DFT results

* monoclinic HfO2 (P2_1/c, no. 14), Si substituting for O, Wyckoff 4e, neighbour shell 3 × Hf + 1 × O, d_avg = 2.19 Å: DD-RSH-CAM distance from the Si atom to its nearest neighbour, Hf (charge -4) 2.42 Å, displacement of the Si atom from the lattice site (charge -4) 1.31 Å